DFT results

When NiF2 (tetragonal, P42/mnm) is measured, the ordered moment is 2 μB (for Ni, 23 K). Within OFR2, pyrite-type NiF2 (↑↑↓↓ spin order) is found to have a largest spin moment on one atom of 1.679 μB and an energy relative to the parallel start of -32.90 meV per Ni atom.